r²SCAN gives gold on the iridium site (Au(Ir)) (site 2 of 5) in Hf3VIr12 [P4/mmm] (1 in 24) an energy of substitution of 1.30 eV.